DFT results

r2SCAN+rVV10 run on clean β-Si3N4(0001) surface, surface N atom (bonded to H and 2 Si; 0.3 Å below the adsorbate-free surface's top heavy atom) beside reacted HF (split into F (on Si) and H (on N)), coverage 0.67 per nm² (remark: the surface is metastable, as it has a lower form; other products may be lower) finished: r(N-H) = 1.01 Å, distance from N to its nearest bonded Si neighbour = 1.70 Å, longest N–Si bond = 1.72 Å
r2SCAN+rVV10 run on dried amorphous SiO2 surface with strained, exposed Si and a free OH density of 1.4 nm⁻², N atom (bonded to 3 H, and to Si of the surface) of intact adsorbed NH3, coverage 0.69 per nm² (remark: one small patch, and a learned potential made the glass; the surface is metastable, as it has a lower form) finished: r(N-H) = 1.02 Å, r(N_ads–Si_surf) = 1.90 Å, height z (z = 0 at the top heavy atom of the adsorbate-free surface) = 0.2 Å